Calculated properties

Crystal, Symmetry, System, Theory, Remark, Result
Pd2HfMg, "Cmmm, no. 65", -, HSE12, -, electronic density of states near the Fermi level (within about 0.4 eV) 0.403 states/eV per atom
SnCuAgTe3(0 1 0) slab, "P2_1/m, no. 11", 6.4 Å thick film, HISS, doubtful: this k-mesh is coarse for a metal, electron affinity (EA) 4.91 eV
Ni2Pt3Co3(1 0 0) slab, "Immm, no. 71", 5.4 Å thick film, HSE06, -, calculated band gap 0.00 eV
CoUP2(1 0 0) slab, "P4/nmm, no. 129", 7.3 Å thick film, PBEsol+SOC, doubtful, magnetic moment 0.14 μ_B/atom
Al8AsP3Sb4, "R-3m, no. 166", -, PET-MAD-S 1.6 (machine-learned potential), -, G_VRH 36.59 GPa; isotropic Young's modulus in the Voigt–Reuss–Hill (VRH) scheme 94.89 GPa; c11 123.8 GPa; c12 57.43 GPa; c13 51.86 GPa; c33 130.6 GPa
GaCo3Sc2(10-10) slab, "P6_3/mmc, no. 194", 12.9 Å thick film, PBEsol, -, electronic density of states near the Fermi level (within about 0.2 eV) 1.246 states/eV per atom; spin polarization ratio near the Fermi energy -22.80 %; maximum local spin moment 0.808 μB
NiMg5, "P-62m, no. 189", "Mg_Ni^{0}, 36-atom supercell, Ni-rich conditions", SCAN, doubtful: it includes the strain energy of another functional's geometry, formation energy E_f 0.14 eV
GaHf2C, "R3m, no. 160", "v_Hf^{0} (site 2 of 2), vs. pure elements, 28 atoms/cell", r²SCAN, -, formation energy E_f 5.09 eV